Computed values

* gallium zinc oxide (amorphous, 1 Ga per 2 Zn), Ga atom (neighbours O at 1.81, 1.84, 1.90 and 1.95 Å; nearest metal Zn at 2.79 Å; 4.5 Å from the defect) at an O vacancy holding one H (charge 0; as H on metal; the missing O was bonded to 1 Ga and 3 Zn; nearest metals Ga at 1.8 Å, Zn at 2.1 Å, Zn at 2.2 Å, Zn at 3.0 Å and Ga at 3.3 Å): DFT-r2SCAN (remark: a learned potential made the glass; this form is never the stable one in HSE06) N_s↑ − N_s↓ in the atom's PAW sphere 0.002 electrons, n_p↑ − n_p↓ within the atomic PAW sphere 0.002 electrons, d-orbital spin population in the atom's PAW sphere 0.001 electrons
* gallium zinc oxide (amorphous, 1 Ga per 5 Zn), O atom (neighbours Zn at 1.96 Å (which has 4 O), Zn at 1.97 Å (4 O), Zn at 2.03 Å (3 O), Zn at 2.07 Å (4 O); 5.45 Å from the defect) at an O vacancy holding one H (charge 0; as H on metal; the missing O was bonded to 1 Ga and 2 Zn; nearest metals Ga at 1.6 Å, Zn at 2.1 Å, Zn at 2.9 Å, Zn at 3.1 Å and Zn at 3.5 Å): HSE06 on r2SCAN geometries (remark: a learned potential made the glass; this form is never the stable one in HSE06) N_s↑ − N_s↓ in the atom's PAW sphere 0.006 electrons, n_p↑ − n_p↓ within the atomic PAW sphere 0.041 electrons
* amorphous In-Ga-Zn oxide (In:Ga:Zn = 1:4:1), Ga atom (neighbours O at 1.86, 1.91, 1.92, 1.94 and 1.98 Å; nearest metal Zn at 2.74 Å; 4.76 Å from the defect) at an O vacancy holding one H (charge 0; as H on metal; the missing O was bonded to 1 In and 3 Ga; nearest metals Ga at 1.8 Å, Ga at 2.0 Å, Ga at 2.4 Å, In at 2.5 Å and Ga at 3.3 Å): LAK on r2SCAN geometries (remark: a learned potential made the glass; this form is never the stable one in HSE06) N_s↑ − N_s↓ in the atom's PAW sphere 0.002 electrons, n_p↑ − n_p↓ within the atomic PAW sphere 0.003 electrons, d-orbital spin population in the atom's PAW sphere 0.001 electrons
* amorphous phase of In-Ga-Zn-O with 5:1:6 cation stoichiometry, In atom (neighbours O at 2.10, 2.12, 2.20, 2.35, 2.37 and 2.39 Å; nearest metal Zn at 3.06 Å; 5.04 Å from the defect) at interstitial H (charge 0; as H on metal; nearest metals Zn at 1.7 Å, Zn at 1.8 Å, Ga at 2.9 Å, In at 3.0 Å and Zn at 3.1 Å): LAK on r2SCAN geometries (remark: a learned potential made the glass; the structure isn't a minimum in HSE06; this form is never the stable one in HSE06) N_s↑ − N_s↓ in the atom's PAW sphere -0.002 electrons, n_p↑ − n_p↓ within the atomic PAW sphere -0.001 electrons, d-orbital spin population in the atom's PAW sphere 0.001 electrons
* amorphous phase of In-Ga-Zn-O with 5:1:3 cation stoichiometry, O atom (neighbours Ga at 1.86 Å (which has 5 O), Zn at 2.01 Å (4 O), In at 2.19 Å (6 O), In at 2.52 Å (6 O); 2.33 Å from the defect) at interstitial H (charge 0; as H on metal; nearest metals Zn at 1.8 Å, In at 2.0 Å, In at 2.7 Å, Zn at 2.9 Å and Zn at 3.6 Å): LAK on r2SCAN geometries (remark: a learned potential made the glass; the structure isn't a minimum in HSE06; this form is never the stable one in HSE06) N_s↑ − N_s↓ in the atom's PAW sphere 0.004 electrons, n_p↑ − n_p↓ within the atomic PAW sphere 0.089 electrons
* amorphous In-Ga-Zn oxide (In:Ga:Zn = 1:1:4), O atom (neighbours Ga at 1.87 Å (which has 3 O), Zn at 2.02 Å (4 O), Zn at 2.03 Å (4 O), In at 2.16 Å (5 O); 2.84 Å from the defect) at an O vacancy holding one H (charge 0; as H on metal; the missing O was bonded to 1 Ga and 2 Zn; nearest metals Ga at 1.8 Å, Zn at 1.9 Å, Zn at 2.1 Å, Zn at 3.2 Å and Zn at 3.2 Å): LAK on r2SCAN geometries (remark: a learned potential made the glass; this form is never the stable one in HSE06) N_s↑ − N_s↓ in the atom's PAW sphere 0.004 electrons, n_p↑ − n_p↓ within the atomic PAW sphere 0.042 electrons
* indium gallium oxide (amorphous, 1 In per 1 Ga), In atom (neighbours O at 2.05, 2.11, 2.24 and 2.26 Å; nearest metal Ga at 2.93 Å; 1.87 Å from the defect) with the most spin in its sphere at an O vacancy (charge +1; the missing O was bonded to 3 In and 1 Ga; nearest metals In at 1.9 Å, In at 2.1 Å, Ga at 2.4 Å, In at 2.6 Å and In at 3.8 Å): HSE06 on r2SCAN geometries (remark: a learned potential made the glass; this form is never the stable one in HSE06) N_s↑ − N_s↓ in the atom's PAW sphere 0.118 electrons, n_p↑ − n_p↓ within the atomic PAW sphere 0.088 electrons, d-orbital spin population in the atom's PAW sphere 0.005 electrons
* amorphous Ga2O3, Ga atom (neighbours O at 1.78, 1.89 and 1.92 Å; nearest metal Ga at 2.97 Å; 1.65 Å from the defect) with the most spin in its sphere at an O vacancy (charge +1; the missing O was bonded to 4 Ga; nearest metals Ga at 1.7 Å, Ga at 2.1 Å, Ga at 2.2 Å, Ga at 2.3 Å and Ga at 3.3 Å): LAK on r2SCAN geometries (remark: a learned potential made the glass; this form is never the stable one in HSE06) N_s↑ − N_s↓ in the atom's PAW sphere 0.145 electrons, n_p↑ − n_p↓ within the atomic PAW sphere 0.123 electrons, d-orbital spin population in the atom's PAW sphere 0.000 electrons